First-principles data

Crystal & Case & Theory & Remark & Result \\
\hline
Si–O bond cleavage in Si(OH)$_{3}$-OB(OH)$_{2}$ (a borosilicate glass cluster model) by H$_{2}$PO$_{4}$⁻ in aqueous solution & 3 extra explicit H2O, [etchant] = 1 M, associative pathway & PBE0-D3(BJ)/SMD//B3LYP-D4 & this method missed its lab check & largest free energy barrier at 25 °C measured from the reactants or any preceding minimum 52.9 kJ/mol; log10 of the reaction rate per bond in 1/s from the Eyring equation at 25 °C with 1 M etchant 3.5 \\
the aqueous cleavage of the Si-Si bond of Si(SiH3)2(OH)-SiH3 (a cluster model of silicon) by water (helped by NH3) & 3 further explicit waters, etchant at 1 mol/L, direct path with no adduct & ωB97M-V/SMD//B3LYP-D4 & this method missed its lab check & largest free energy barrier at 25 °C measured from the reactants or any preceding minimum 65.8 kJ/mol; log10 of the reaction rate per bond in 1/s from the Eyring equation at 25 °C with 1 M etchant 1.3; log_10 of the second-order transition-state theory rate constant per bond in M⁻¹ s⁻¹ (25 °C, dilute limit) 1.3 \\
the aqueous cleavage of the Ta-O bond of TaO(OH)2-OTaO(OH)2 (a cluster model of Ta2O5) by HF2⁻ & 2 further explicit waters, etchant at 1 mol/L, a path on which the metal first binds the new group & LC-ωPBE-D3(BJ)/SMD//B3LYP-D4 & this method missed its lab check; the metal has fewer neighbors than in many solids, so may react far more easily than its film; the metal may hold too few waters; ωB97M-V's barriers on metals are below measured ones; forms with a further bridge, which can be much lower, were left out & largest free energy barrier at 25 °C measured from the reactants or any preceding minimum 72.6 kJ/mol; log10 of the reaction rate per bond in 1/s from the Eyring equation at 25 °C with 1 M etchant 0.1 \\
Si-Br bond scission by HF in the halogen-etched Si model cluster Si(SiH$_{3}$)$_{3}$-Br in water & etchant 1 mol dm⁻³, 1 additional explicit solvent water, associative mechanism & PBE0-D3(BJ)/SMD//B3LYP-D4 & this method missed its lab check & largest free energy barrier at 25 °C measured from the reactants or any preceding minimum 42.3 kJ/mol; log10 of the reaction rate per bond in 1/s from the Eyring equation at 25 °C with 1 M etchant 5.4 \\
the aqueous cleavage of the Si-N bond of Si(OH)3-NHSi(NH2)3 (a cluster model of silicon nitride) by water (helped by H3PO4) & 3 further explicit waters, etchant at 1 mol/L, associative path & PBE0-D3(BJ)/SMD//B3LYP-D4 & this method missed its lab check; ωB97M-V's Si-N barriers are far below those from measured etch rates & largest free energy barrier at 25 °C measured from the reactants or any preceding minimum 67.7 kJ/mol; log10 of the reaction rate per bond in 1/s from the Eyring equation at 25 °C with 1 M etchant 0.9 \\
the aqueous oxidation of the Ge-Si bond of Ge(SiH3)3-SiH3 (a cluster model of SiGe) by H2O2 with NH3 & 3 further explicit waters, etchant at 1 mol/L, its parts already together, an alternative to the lowest path found, multistep oxidation & LC-ωPBE-D3(BJ)/SMD//B3LYP-D4 & this method missed its lab check; ωB97M-V's barriers for Ge and SiGe are far above those from measured etch rates & largest free energy barrier at 25 °C measured from the reactants or any preceding minimum 83.5 kJ/mol \\
aqueous cleavage of the Si-O bond of Si(C(CH3)3)(CH3)2-OSiH3 (a cluster model of a silylated oxide or low-k film) by acid hydrolysis with H3O⁺ & with 3 extra water molecules treated explicitly, 1 mol L⁻¹ etchant, direct pathway involving no adduct & r2SCAN-D4/SMD//B3LYP-D4 & this method missed its lab check; probably too high, as the hydronium must stay beside the bond & largest free energy barrier at 25 °C measured from the reactants or any preceding minimum 117.7 kJ/mol; log10 of the reaction rate per bond in 1/s from the Eyring equation at 25 °C with 1 M etchant -7.8 \\
rupture of the Si–N bond of Si(OH)3-NHSi(OH)3 (a molecular model of silicon nitride) by the HF2⁻ anion together with the NH4⁺ cation in water & 3 additional explicit water molecules, 1 M preassociated etchant, associative pathway & PBE0-D3(BJ)/SMD//B3LYP-D4 & this method missed its lab check; ωB97M-V's Si-N barriers are far below those from measured etch rates & largest free energy barrier at 25 °C measured from the reactants or any preceding minimum 48.0 kJ/mol; log10 of the reaction rate per bond in 1/s from the Eyring equation at 25 °C with the preassociated etchant complex at 1 M 4.4 \\
the aqueous cleavage of the Si-Si bond of SiH(OH)-Si on an edge of a ten-atom cage cut from silicon and capped with H, as on a (100) face (a cluster model of silicon) by F⁻ with NH4⁺ & 3 further explicit waters, etchant at 1 mol/L, its parts already together, associative path & ωB97M-V/SMD//B3LYP-D4 & this method missed its lab check; B3LYP-D4 and ωB97M-V disagree, so the saddle may be misplaced & largest free energy barrier at 25 °C measured from the reactants or any preceding minimum 41.8 kJ/mol; log10 of the reaction rate per bond in 1/s from the Eyring equation at 25 °C with the preassociated etchant complex at 1 M 5.5 \\
Si-Si back-bond oxidation of corner SiH-Si on an H-saturated Si10 cluster mimicking a (111) silicon face, by H$_{2}$O$_{2}$ and HCl in water & 1 mol dm⁻³ preassociated etchant, 3 further water molecules treated explicitly, oxidation in one elementary step & PBE0-D3(BJ)/SMD//B3LYP-D4 & this method missed its lab check & largest free energy barrier at 25 °C measured from the reactants or any preceding minimum 128.3 kJ/mol; log10 of the reaction rate per bond in 1/s from the Eyring equation at 25 °C with the preassociated etchant complex at 1 M -9.7 \\
HCl-mediated Ge–O bond cleavage in Ge(GeH$_{3}$)$_{3}$–OGeH$_{3}$ in water, a cluster model of germanium's native oxide & direct mechanism without adduct formation, not the lowest-energy route found, 3 extra explicit waters, 1 mol L⁻¹ pre-associated etchant & PBE0-D3(BJ)/SMD//B3LYP-D4 & this method missed its lab check & largest free energy barrier at 25 °C measured from the reactants or any preceding minimum 30.1 kJ/mol \\
the aqueous cleavage of the Si-O bond of Si(OSiH3)2(O⁻)-OSiH3 (a cluster model of SiO2 in an alkali) by acid hydrolysis with H3O⁺ & 3 further explicit waters, etchant at 1 mol/L, associative path & r2SCAN-D4/SMD//B3LYP-D4 & this method missed its lab check & largest free energy barrier at 25 °C measured from the reactants or any preceding minimum 59.2 kJ/mol; log10 of the reaction rate per bond in 1/s from the Eyring equation at 25 °C with 1 M etchant 2.4 \\
the aqueous oxidation of the Si-Si bond of Si(OH)3-Si(SiH3)2GeH3 (a cluster model of SiGe) by H2O2 & 3 further explicit waters, etchant at 1 mol/L, multistep oxidation & r2SCAN-D4/SMD//B3LYP-D4 & this method missed its lab check & largest free energy barrier at 25 °C measured from the reactants or any preceding minimum 55.6 kJ/mol; log10 of the reaction rate per bond in 1/s from the Eyring equation at 25 °C with 1 M etchant 3.1 \\
aqueous Ga–Sb oxidation reaction between H$_{2}$O$_{2}$ and the GaCl$_{2}$(H$_{2}$O)–SbH$_{2}$ molecular cluster model of GaSb & 3 further explicit waters, etchant at 1 mol/L, a second alternative to the lowest path found, multistep oxidation & ωB97M-V/SMD//B3LYP-D4 & this method missed its lab check; the vibrations don't confirm a saddle; probably too high, as this functional overestimates saddles with a long O-O bond; the metal has fewer neighbors than in many solids, so may react far more easily than its film; the metal may hold too few waters; ωB97M-V's barriers on metals are below measured ones & largest free energy barrier at 25 °C measured from the reactants or any preceding minimum 116.0 kJ/mol \\
the aqueous cleavage of the Si-N bond of Si(SiH3)3-NHSiH3 (a cluster model of silicon-rich nitride) by water (helped by H3PO4) & 3 further explicit waters, etchant at 1 mol/L, direct path with no adduct & LC-ωPBE-D3(BJ)/SMD//B3LYP-D4 & this method missed its lab check; ωB97M-V's Si-N barriers are far below those from measured etch rates & largest free energy barrier at 25 °C measured from the reactants or any preceding minimum 36.5 kJ/mol; log10 of the reaction rate per bond in 1/s from the Eyring equation at 25 °C with 1 M etchant 6.4 \\
the aqueous oxidation of the Si-Ge bond of Si(GeH3)(OH)F-GeH3 (a cluster model of SiGe) by peracetic acid & 3 further explicit waters, etchant at 1 mol/L, an alternative to the lowest path found, multistep oxidation & LC-ωPBE-D3(BJ)/SMD//B3LYP-D4 & this method missed its lab check; ωB97M-V's barriers for Ge and SiGe are far above those from measured etch rates & largest free energy barrier at 25 °C measured from the reactants or any preceding minimum 89.3 kJ/mol \\